## amorphous GaF3, ligand transfer F* + Sn(acac)2 → acac* + SnF(acac), which hands acac to a top Ga atom (originally bonded to 5 F), 1.39 nm² cell
r2SCAN+rVV10 results
remark: not checked against measurements; one site of one small amorphous model
energy of the most stable bound configuration located relative to reactants at infinite separation: -3.22 eV
reaction energy from the most stable bound state found to the separated products: 2.03 eV